HgSc2O4 (space group Fd-3m) was studied in r²SCANh, where its static k value equals 19.4. K2PbO3 (space group Cmc21) was studied in r²SCANh, where its static k value equals 8.3. Within r²SCAN+U, with HSE06's ε∞, CaLaFeMoO6 (space group Pc) is found to have a static k value of 30.8. Within HSEsol, Ba2AsCl (space group R-3m) is found to have a static k value of 14.8. Ag4Bi2O5 (space group Pnna) was studied in r²SCANh, where its static k value equals 14.6. Within r²SCANh, Ag2HgSiSeS3 (space group Pc) is found to have a static k value of 11.8. LiHgPO4 (space group P-421m) was studied in r²SCANh, where its static k value equals 8.0. Li3B3As2O9 (space group P21/c) was studied in r²SCANh, where its static k value equals 9.8.